DFT results

## ThMo2Si2C (P4/mmm)
r2SCAN results
width of the hyperbolic range of photon energy: 0.00 eV
chroma C*: 8
lightness L*: 76
redness a*: 7
yellowness b*: 4
least plasma energy over polarisations: 3.81 eV